Simulation summary

HSE06 run on alpha-alumina, substitutional Rh on the Al site, overall spin moment 0 μB when the defect charge is 0, 1 μB when it is -1 (remark: such energies were too low in their lab check) finished: E_em^vert (e⁻ capture, initial q = 0) = 1.16 eV, optical ionization energy (vertical) for electron detrapping from charge -1 = 4.33 eV, vertical optical emission energy, defect to valence band, charge -1 before capture = 3.79 eV, vertical optical transition energy for hole ionization at q = 0 = 6.95 eV
ωB97M-V/SMD//B3LYP-D4 run on cleavage of the Si–O bond by aqueous HF2⁻ in the Si(OH)3-OSi(OH)3 cluster model of SiO2, 1 further explicit water, etchant at 1 mol/L, associative path (remark: this method missed its lab check; with so few waters the separated reactants lie too high, so the etchant seems too reactive) finished: relative Gibbs energy of the pre-reactive complex (25 °C, separated reactants as zero) = -9.4 kJ mol⁻¹, free energy of the Si–F bond-forming transition state TS1 relative to the isolated reactants at 25 °C = 25.8 kJ mol⁻¹, G(adduct intermediate) − G(separated reactants) at 25 °C = 12.8 kJ mol⁻¹, Gibbs energy of the Si–O cleavage/H-transfer transition state TS2 at 25 °C relative to the reactants at infinite separation = 27.7 kJ mol⁻¹, product-complex free energy at 25 °C, referenced to the free reactants = -1.9 kJ mol⁻¹